Computed values

## LaSc2Rh (P4/mmm, no. 123)
r2SCAN results
electric field gradient Vzz at La: -16.2 ×10²¹ V/m²
(Vxx − Vyy)/Vzz at the La site: 0.00
unsigned quadrupole coupling constant (QCC) of La: 80.6 MHz
highest La NQR frequency: 17.3 MHz
electric field gradient Vzz at Sc: 0.28 ×10²¹ V/m²
(Vxx − Vyy)/Vzz at the Sc site: 0.00

## FeCo (Cmmm, no. 65)
r2SCAN results
optical absorption per unit volume of a small spherical particle in water between 400 and 700 nm: 15 μm²/μm³
optical absorption per unit volume of a small spherical particle in water between 700 and 1350 nm: 6.2 μm²/μm³

## BaCa2Ga4 (Immm, no. 71)
r2SCAN results
DOS at EF: 0.61 per eV per atom

## ScPdPtGa (F-43m, no. 216)
r2SCAN results
DOS at the Fermi level (SOC included): 0.45 per eV per atom